Computed values

Q: What does r2SCAN give for an O atom (bonded to 2 In and 2 Zn; 3.26 Å from the defect) at interstitial H (charge +1; as a hydroxyl; nearest metals Zn at 2.5 Å, In at 2.6 Å, Zn at 2.6 Å, In at 2.8 Å and In at 3.0 Å) in low-density amorphous InGaZnO4 (4.75 g/cm³) (remark: not checked against measurements; a learned potential made the glass; without the cell's charged background, about 0.2 eV higher per unit of positive charge; with the core hole its sign may differ)?
A: The initial-state O 1s binding-energy shift (relative to its element's mean in the defect-free film) is 0.37 eV and the initial-state O 1s binding-energy shift (relative to the same atom without the defect) is 0.27 eV.